At the r2SCAN level, LaNiP (P63/mmc) shows a DOS within ~0.4 eV of EF of 0.519 states/eV per atom.
According to PET-OMat-S (machine-learned potential), Mn4Fe7RhSi4 (P-43m) has a Voigt–Reuss–Hill shear modulus of 115.9 GPa, an aggregate Young's modulus Y (VRH) of 302.5 GPa, a max. Γ phonon freq. (computed cell) of 397.0 1/cm, a Poisson's ratio (Hill) of 0.305, a longitudinal sound speed in the polycrystalline material of 7.332 km/s and a polycrystalline shear wave velocity of 3.882 km/s.
According to HISS, a CaGa2Al(001) slab (Pnma) (5.6 Å thin film) (remark: doubtful: it includes the strain energy of another functional's geometry) has a surface formation energy of 0.92 J m⁻².
At the r2SCAN level, a BaCd2(110) slab (Imma) (11.0 Å thin film) shows an average nearest-neighbour interatomic distance of 3.137 Å, a z_max − z_min of the slab's atomic positions of 10.05 Å and a minimum nearest-neighbour distance of 2.929 Å.